With PET-OMat-S (machine-learned potential), we obtain for orthorhombic ordered Si0.25Ge0.75O2 (Immm, No. 71) ((001)-plane biaxial strain: -2%) an energy relative to the unstrained cell of 16.00 meV/atom and a mean in-plane stress, positive in tension of -14.33 GPa. With DFT-PBE, we obtain for orthorhombic LuYIn4Ga2 (Pmm2, No. 25) a density of states within about 0.2 eV of the Fermi level of 0.399 states/eV per atom. Calculations on BiRuFe2O6 (R3) (at 5 GPa) with DFT-PBEsol (remark: not the ground state) yield a lattice constant a of 5.208 Å, a lattice constant c of 13.53 Å, a density of 8.113 g/cm³, a mean distance to the nearest neighbour of 1.969 Å, a shortest distance from O to its first shell of neighbours of 1.895 Å and a longest distance from O to its first shell of neighbours of 2.259 Å. Calculations on hexagonal MgCo6Ge6 (P6/mmm, No. 191) ((10-10)-plane biaxial strain: +1%) with DFT-r2SCAN yield a calculated band gap of 0.00 eV.